| Formula | Space group | Functional | Result |
|---|---|---|---|
| Fe₁₅Ir | Pm3̄m, #221 | r2SCAN meta-GGA | ρ 8.94 g/cm^3 |
| TiVSi | I4/mmm | r2SCAN meta-GGA | enthalpy of formation -0.71 eV atom⁻¹ |
| HfCoCuAl | P3̄m1, #164 | r2SCAN meta-GGA | average net Bader charge per Hf atom 1.56 e; average net Bader charge per Co atom -1.62 e; average net Bader charge per Cu atom -1.39 e; average net Bader charge per Al atom 1.44 e |
| TaNi₃Pt₄ | I4/mmm, #139 | r2SCAN meta-GGA | computed band gap with SOC 0.00 eV |
| TaNbCrRu | F4̄3m, #216 | r2SCAN meta-GGA | free-carrier plasma frequency 3.95 eV; r.m.s. Fermi speed 5.33 ×10⁵ m/s; product of resistivity and mean free path 18.3 ×10⁻¹⁶ Ω m² |
| TiVRh6 | P4/mmm | r2SCAN meta-GGA | average net Bader charge per Ti atom 1.56 e; average net Bader charge per V atom 1.30 e; average net Bader charge per Rh atom -0.48 e |
| ordered YGe₀.₅Si₀.₅ | Pmc2₁, #26 | r2SCAN meta-GGA | EFG tensor eigenvalue Vzz for Ge -8.54 ×10²¹ V/m²; Ge-site field-gradient asymmetry parameter 0.32; magnitude of the Ge quadrupole coupling constant 40.5 MHz; highest Ge NQR frequency 6.69 MHz; EFG tensor eigenvalue Vzz for Si -3.47 ×10²¹ V/m²; Si-site field-gradient asymmetry parameter 0.37 |
| Y₂RuPdC | P4/mmm, #123 | r2SCAN meta-GGA | free-carrier plasma frequency 5.09 eV; r.m.s. Fermi speed 5.98 ×10⁵ m/s; product of resistivity and mean free path 11.8 ×10⁻¹⁶ Ω m²; lowest plasma frequency ωp 4.09 eV; maximum plasma frequency 6.66 eV; resistivity–mean free path product along the best axis 7.49 ×10⁻¹⁶ Ω m² |